First-principles data

Within HSE06, the neutral point defect V_{Au} (next to 2 Au and 6 Sn) in hexagonal Au2InSn3 (P-6m2) (36-atom cell, chemical potentials of the pure elements) (remark: doubtful: it includes the strain energy of another functional's geometry) is found to have a formation energy of 0.52 eV. The neutral point defect V_{Te} (site 1 of 3) in monoclinic Sr6SeTe5 (C2/m) (36-atom cell, chemical potentials of the pure elements) was studied in r²SCAN, where its formation energy equals 4.63 eV. Within PET-OMat-S (machine-learned potential), the neutral point defect V_{Cd} (site 1 of 3) in tetragonal Cd6SSe2Te3 (P-4m2) (24-atom cell, chemical potentials of the pure elements) (remark: doubtful: the cell, or its vacuum, may be too small for this result) is found to have a formation energy of 2.19 eV. Within r²SCAN, the neutral point defect Zr_{Ti} in tetragonal ZrTiPt2Si2 (P-4m2) (48-atom cell, chemical potentials of the pure elements) is found to have a formation energy of -0.29 eV. Within HSE06, a neutral Se vacancy (site 2 of 2) in Sc5Se4S (Immm) (30-atom cell, from the pure elements) (remark: doubtful: it includes the strain energy of another functional's geometry) is found to have a formation energy of 3.79 eV. Within HSE06, the neutral point defect V_{O} (site 1 of 3) in tetragonal Sr3Nb2O7 (I4/mmm) (24-atom cell, chemical potentials of the pure elements) (remark: doubtful: it includes the strain energy of another functional's geometry) is found to have a formation energy of 6.75 eV. The neutral point defect V_{Sc} (site 3 of 3) in tetragonal LaSc3Zn4 (P4/mmm) (32-atom cell, chemical potentials of the pure elements) was studied in r²SCAN, where its formation energy equals 2.28 eV. Within HSE06, a neutral Zn vacancy (site 2 of 6) in Zn6SeTe5 (Pm) (24-atom cell, from the pure elements) (remark: doubtful: it includes the strain energy of another functional's geometry) is found to have a formation energy of 3.31 eV.